Simulation summary

* clean (001) face of TiSi2 in the C54 structure, As atom (in AsH2; bonded to 2 H, and to Si and Ti of the surface) of reacted AsH3 (split into AsH2 (on Si and Ti) and H (on Si and Ti)), surface coverage 0.64 nm⁻²: r²SCAN+rVV10 (remark: the thin slab distorts; the surface is metastable, as it has a lower form; other products may be lower) bond length d(As-H) 1.51 angstrom, r(As_ads–Si_surf) 2.43 angstrom, r(As_ads–Ti_surf) 2.66 angstrom, height z (z = 0 at the top heavy atom of the adsorbate-free surface) 2.1 angstrom